We ran PBEsol+D3 on zinc-blende aluminum phosphide and found that its average volume per atom is 20.2 Å³/atom.
When MgSnF6 [R-3] is calculated with GW (G0W0 from r2SCAN), the calculated minimum direct band gap is 10.09 eV.
We ran HSE06+BSE on Ge3PO4F3 [P1] and found that its exciton binding energy (lowest direct state) is 1.175 eV, its optical gap (lowest bright exciton) is 4.523 eV and its refractive index n at 589 nm with electron-hole interaction is 1.952.
When Hg4 Se5 Te1 Zn2 [P3m1] is calculated with r²SCAN (remark: without LO-TO splitting), the maximum zone-center phonon frequency (no LO-TO splitting) is 216 cm⁻¹.
When Cl6 In2 La1 Rb1 [R3] (biaxially strained by +1.6% in the (101̄0) plane) is calculated with PBEsol, the average volume per atom is 35.5 Å³/atom.
When Ag3 Pd1 [Pm3̄m] is calculated with PBEsol, the average volume per atom is 16.1 Å³/atom.
When Bi1 Ni6 V1 [P4/mmm] (biaxially strained by -3% in the (001) plane) is calculated with r²SCAN, the lowest zone-center optical phonon frequency (negative if imaginary) is -58.61 cm⁻¹.
When F2 O6 Sb2 Zr1 [P3̄m1] is calculated with PBEsol (remark: doubtful: it includes the strain energy of another functional's geometry), the E_f is -1.89 eV atom⁻¹.
When HgGa4P4Te [R3m] (-1.2% biaxial strain in the (0001) plane) is calculated with HSE06, the average volume per atom is 22.3 Å³/atom.
When Co2 Li1 Si1 [Fm3̄m] is calculated with HISS, the lowest zone-center optical phonon frequency (negative if imaginary) is 318.0 cm⁻¹.
When CoPt3O6 [Cmmm] (at 8 GPa) is calculated with r2SCAN+rVV10 (remark: not the ground state), the average volume per atom is 10.7 Å³/atom.
We ran HISS+SOC on Ba2SrMg [F-43m] and found that its average volume per atom is 49.0 Å³/atom.